Calculated properties

* RbNa2LiH4 (Cmcm): r²SCAN mean Bader basin volume (Rb) 27.6 Å³, mean Bader basin volume (Na) 10.2 Å³, mean Bader basin volume (Li) 3.8 Å³, mean Bader basin volume (H) 18.2 Å³